DFT results

When Ga3P2As [#119] (biaxially strained by -1% in the (001) plane) is calculated with PBEsol, the energy relative to the unstrained cell is 2.024 meV/atom and the mean in-plane stress, positive in tension is -1.369 GPa.
We ran vdW-DF-cx on B2NP [I-42d] (+2% uniaxial strain along [100]) and found that its energy relative to the unstrained cell is 4.696 meV/atom and its uniaxial stress, positive in tension is 8.707 GPa.
When Sn2Ag2Ba [#139] (+1.5% (100) biaxial strain, out-of-plane dimension fixed) is calculated with PET-OMAD-S (machine-learned potential), the energy relative to the unstrained cell is 4.626 meV/atom and the mean in-plane stress, positive in tension is 1.819 GPa.
When Lu10CuAu [I4/mmm] (+2.4% uniaxial strain along [001]) is calculated with PET-OMAD-S (machine-learned potential), the energy relative to the unstrained cell is 1.805 meV/atom and the uniaxial stress, positive in tension is 1.014 GPa.